First-principles data

Task: estimate the DFT (PBEsol) result for a two-dimensional structure of ordered W$_{0.5}$Mo$_{0.5}$O$_3$ (+2% uniaxial strain in its plane, at right angles to a shortest lattice vector).
Answer: electron effective mass 0.67 m_0

Q: What does DFT (PBEsol) give for Sc2Ti2O7 (C2/m) (-0.75% biaxial strain in the (010) plane) (remark: doubtful)?
A: The electron effective mass is 2.79 m_0.

Q: What does DFT-LDA give for pyrochlore indium germanate (-2% biaxial strain in the (001) plane)?
A: The electron effective mass is 0.23 m_0.

Task: estimate the DFT (PBEsol) result for Ge5STe4 (Cm) (+2.4% biaxial strain in the (001) plane, other dimensions held).
Answer: electron effective mass 0.21 m_0

Task: estimate the AM05 result for rhombohedral S$_8$Sn$_3$Zr (R-3m).
Answer: electron effective mass 0.46 m_0

Task: estimate the PBE+D3(BJ) result for trigonal ordered In$_{0.375}$Ga$_{0.5}$Al$_{0.125}$Se (P3m1) (+1% uniaxial strain along [1-100]).
Answer: electron effective mass 0.10 m_0

Task: estimate the DFT (PBEsol) result for KBiHf2O6 (Pmm2) (+3% uniaxial strain along [100], other dimensions held) (remark: doubtful).
Answer: electron effective mass 1.39 m_0

Task: estimate the BLYP result for monoclinic zirconia (P2$_1$/c) (-1.5% biaxial strain in the (001) plane).
Answer: electron effective mass 1.48 m_0